DFT results

Cs3Li2Br5 (space group Cm), I substituting for Br (3-fold site), 1 in 15 by r²SCAN+D4 → substitutional energy 0.70 eV
LiNbO3-type lithium metatantalate, substitutional As on the Li site, 1 in every 8 substituted by HSE06 (remark: doubtful: it includes the strain energy of another functional's geometry) → substitutional energy 6.54 eV
TaHf2TiSe8 (space group C2/m), substitutional P on the Se site (next to 1 Hf and 2 Ta), 1 in every 24 substituted by r²SCAN+D3(BJ) → substitutional energy 0.97 eV
Mo3Nb3CN5 (space group P3m1), substitutional B on the C site, 1 in every 4 substituted by MACE-MPA-0 (machine-learned potential) → substitutional energy -0.46 eV
chalcopyrite copper indium ditelluride, substitutional Sb on the In site, 1 in every 8 substituted by rev-vdW-DF2 (remark: doubtful: it includes the strain energy of another functional's geometry) → substitutional energy 1.40 eV
Ca4PdAg (space group P4/mcc), Zn substituting for Pd, 1 in 4 by PBEsol → substitutional energy 1.08 eV
In2Sr6NF (space group Fm-3m), substitutional Ga on the In site, 1 in every 8 substituted by r2SCAN → substitutional energy 0.55 eV
Ag3SbSe3 (space group R-3), P substituting for Sb, 1 in 4 by PBEsol → substitutional energy 1.11 eV
cubic barium silicide, substitutional Sr on the Ba site, 1 in every 8 substituted by LDA (remark: doubtful: it includes the strain energy of another functional's geometry) → substitutional energy 0.02 eV
hexagonal GaYO3 (space group P63cm), substitutional Nb on the Ga site, 1 in every 6 substituted by r2SCAN → substitutional energy -0.06 eV
InPt6W (space group P4/mmm), substitutional Ga on the In site, 1 in every 4 substituted by HSE06 → substitutional energy -0.04 eV
Mg2Pb5S4Se3 (space group Cm), Bi substituting for Se (site 2 of 3), 1 in 9 by MACE-MPA-0 (machine-learned potential) → substitutional energy 2.25 eV